DFT results

F-43m ZnSe(110) on F-43m ZnS(110) by r²SCAN+rVV10 → interface separation work (W_sep) 1.25 J/m2, d_min across the interface 2.31 Å, interface dipole barrier 0.05 eV